Task: estimate the r²SCAN-D4//rev-vdW-DF2 result for gaseous InC4H13N2 in the saturated vapor over solid In2(C2H7N2)2(Me)4 (C2H7N2 has SMILES CN(C)[NH-]) (molecular crystal, space group P-1, 1 formula unit per primitive cell, hypothetical packing copied from the Ga analogue) (remark: the same calculation in rev-vdW-DF2 missed its lab check on differences between like compounds; melting and decomposition are ignored; this method overstates metal-organics' vapor pressures, on average over tenfold; the real compound may be bridged, and far less volatile).
Answer: mol. frac. at temp. where VP is 1 Torr 9.7e-10

Task: estimate the optB88-vdW//rev-vdW-DF2 result for *CNH₂ → *CNH + *H on the N/Ti-terminated TiN(100) facet (remark: not checked against measurements).
Answer: reaction energy relative to isolated adsorbed species, without coadsorbate interactions 0.18 eV

Q: What does rev-vdW-DF2 give for adsorbed NO on the Ru/Si-terminated (110) surface of CsCl-type RuSi?
A: The d_min(N–Ru), adsorbate N to surface Ru is 1.77 angstrom and the d(N–O) in the adsorbate is 1.16 angstrom.

Task: estimate the B3LYP-D4/C-PCM with no outer waters result for [MoCl(OH)₄(H₂O)]⁻(aq) (distorted octahedral, triplet).
Answer: O–H bond length for the most positively charged H 0.971 angstrom, vibrational ZPE 203.3 kJ/mol and co-ordination number of the molybdenum centre 6

Task: estimate the r²SCAN + T-matrix and Boltzmann transport result for an interstitial F atom (Fᵢ) in ZB GaAs (charge -1, no free-carrier scattering, 1e20 defects/cm³) (remark: this method missed its lab check on dopants that give free carriers; the defect's scattering is probably a little low).
Answer: lattice thermal conductivity reduction at 300 K 43 % and extra thermal resistivity at T = 300 K 18 m K/kW

Q: What does optB88-vdW//rev-vdW-DF2 give for the surface reaction CH₃C(CH₂)N(a) → CH₃C(CH)N(a) + H(a) on the Si termination of hexagonal MoSi₂(101̄1) (remark: not checked against measurements)?
A: The reaction energy relative to isolated adsorbed species, without coadsorbate interactions is -0.22 eV.

Task: estimate the PBEsol result for Heᵢ diffusion in C54 TiSi₂ (Fddd, orthorhombic) (path: the lowest for long-range travel) (remark: not checked against measurements).
Answer: E_m 0.32 eV

Task: estimate the optB88-vdW//rev-vdW-DF2 result for *PH₃ → *PH₂ + *H on the Al/Co-terminated CoAl(110) facet (remark: the same calculation in rev-vdW-DF2 missed its lab check; the saddle is mainly another motion than the bond's breaking).
Answer: energy barrier for the surface reaction from the adsorbed initial state 0.10 eV and saddle-point energy with respect to the gaseous reactant -1.52 eV

Q: What does r²SCAN + SOC give for Chevrel-phase Mo₆LaS₈ (r2SCAN structure)?
A: The ballistic conductance per unit area across the (0001) plane is 0.225 ×10¹⁵ S/m², the ballistic conductance per unit area across the (101̄0) plane is 0.106 ×10¹⁵ S/m², the ballistic conductance per unit area across the (112̄0) plane is 0.105 ×10¹⁵ S/m² and the ballistic conductance per unit area across the (101̄1) plane is 0.151 ×10¹⁵ S/m².

Q: What does scalar-relativistic r²SCAN give for the isolated neutral Kr–La diatomic system (lowest electronic state found, spin-unrestricted)?
A: The total spin squared ⟨S²⟩ at an interatomic distance of 0.8 Å is 0.76, the total spin squared ⟨S²⟩ at an interatomic distance of 0.9 Å is 0.76, the total spin squared ⟨S²⟩ at an interatomic distance of 1 Å is 0.76, the total spin squared ⟨S²⟩ at an interatomic distance of 1.1 Å is 0.77, the total spin squared ⟨S²⟩ at an interatomic distance of 1.2 Å is 3.76 and the total spin squared ⟨S²⟩ at an interatomic distance of 1.3 Å is 0.85.

Task: estimate the r²SCAN molecular dynamics result for the recoil ejection of F from the surface of Si(100)-(2×1), with one Cl on each dimer atom, then modified (Cl replaced by F: 6.8 per nm²) (kick along the outward normal to the F atom, which has 1 F-Si bond to the surface and is outermost, 1.18 nm² cell at 0 K, one trajectory after a recoil of 6.915 eV).
Answer: perpendicular kinetic energy E_⊥ of F at 6.73 fs 5.22 eV, perpendicular kinetic energy E_⊥ of F at 14.89 fs 3.23 eV, perpendicular kinetic energy E_⊥ of F at 25.4 fs 1.84 eV, perpendicular kinetic energy E_⊥ of F at 36.56 fs 1.18 eV, perpendicular kinetic energy E_⊥ of F at 53.1 fs 0.77 eV and perpendicular kinetic energy E_⊥ of F at 72.29 fs 0.60 eV

Q: What does a collision-limit estimate on ωB97M-V//PBE0-D3(BJ) give for the gas-phase reaction CoCl2 → CoCl + Cl (remark: not checked against measurements)?
A: The upper-limit estimate of log10(k_∞ / s⁻¹) at T = 200 °C is -28.9, the upper-limit estimate of log10(k_∞ / s⁻¹) at T = 300 °C is -21.0 and the upper-limit estimate of log10(k_∞ / s⁻¹) at T = 400 °C is -15.4.